TM run on Al2Au2Y [#139], (1 0 0) surface plane, 4.1 Å thin film finished: mean density of states in a window of roughly ±0.2 eV centred on EF = 1.128 states/eV per atom
DFT (LDA) run on AlBaHSn, slab model of the (11-20) surface, ~11 Å thick, indexed on the ordered crystal's axes, outermost H replaced by I finished: calculated minimum direct band gap = 0.495 eV
PET-MAD-S 1.6 (machine-learned potential) run on Au5Cu3In [#44] finished: isotropic shear modulus μ (Hill approximation) = 20.21 GPa, E_VRH = 57.25 GPa, maximum zone-centre phonon frequency ω_max of the modelled cell = 169.3 cm⁻¹, energy relative to the composition-weighted average of Cu8In and Au8In in their I4/mmm forms = -17.68 meV per atom, Poisson's ratio νH in the Hill approximation = 0.416, polycrystalline longitudinal elastic wave velocity vl = 3.095 km s⁻¹
PET-MAD-S 1.6 (machine-learned potential) run on NiAs-type titanium monoselenide [#194], Y-on-Ti substitution (YTi), 1 of 18 replaced finished: substitution energy E_sub = -1.0 eV